Simulation summary

crystal & case & functional & remark & log10 of the rate constant of the reaction from the adsorbed state in s⁻¹ (250 °C) \\
\hline
a-Si$_3$N$_4$ slab terminated by NH$_2$ (4.3 nm⁻²) and NH (4.3 nm⁻²) & reaction N-H* + HfCl4 → N-HfCl3* + HCl at a full inhibitor layer of methanesulfonic acid (bound by MeSO3H + NH2* → CH3SO3* + NH3; 3.4 per nm²), in-plane cell area 1.16 nm², pressure of the gas 10 Pa & transition-state theory on ωB97M-V//r2SCAN+rVV10 & not checked against measurements; its edge-sharing tetrahedra may be unusually reactive; one patch of a glass that a learned potential made; the slab has a lower form; with estimated vibrations & -8.0 \\